Simulation summary

[r2SCAN meta-GGA] ScZr2W6 (P-3m1), (0001) surface, another cut: work function φ = 2.94 eV
[VASP (PBEsol with hybrid band edges)] 4H-SiC crystal grown at 2200 °C (anion share 1) with Ga incorporated at 10^20.6 cm⁻³ (remark: in holes, at the solubility limit): log₁₀ of the upper limit on doping in cm⁻³ = 15.88
[r2SCAN meta-GGA] Rb2CaMgCl6 (rubidium calcium magnesium chloride) (I4/m), gap: HSE06, wavelength: 589, thickness: 500: calculated Kane parameter Ep for the transition across the lowest direct bandgap = 0.00 eV
[r²SCAN+rVV10] FHfN (R-3m): net magnetization = 0.00 Bohr magnetons per atom
[a learned potential, on slabs that it relaxed and DFT didn't] LiMg2F5 (lithium magnesium fluoride) (Pmn21): area-weighted surface energy of the Wulff shape (MLIP-relaxed slabs, no DFT relaxation) = 0.65 J/m², fractional contribution of the dominant facet family to the Wulff surface area, using MLFF-relaxed rather than DFT-relaxed slabs = 47 %, flatness of the Wulff polyhedron based on surface slabs relaxed only with a machine-learned force field = 2.23, equilibrium morphology elongation (slabs optimised with an ML potential, not with DFT) = 1.04, Wulff shape sphericity (MLIP-relaxed slabs, no DFT relaxation) = 0.83
[diode avalanche simulation with ionisation coefficients from HSE06-matched PBE bands and PBE phonons] GaInP2 film of thickness 0.95 µm and doping density 3 × 10^16 cm^-3: reverse breakdown voltage VBR = 48.3 V
[r²SCAN+rVV10] Li2BaI4 (P4/nbm), (210) surface: specific surface energy = 0.28 J/m²
[learned potential, on a structure that it relaxed and DFT didn't] MoNiSi (molybdenum nickel silicide) (Pnma), (210)-oriented surface: MLIP adsorption energy E_ads of C at the MLIP-relaxed geometry = 2.17 eV, MLIP adsorption energy E_ads of O at the MLIP-relaxed geometry = -0.82 eV, carbon adsorption energy minus oxygen adsorption energy with structures relaxed and evaluated by a machine-learning potential = 3.00 eV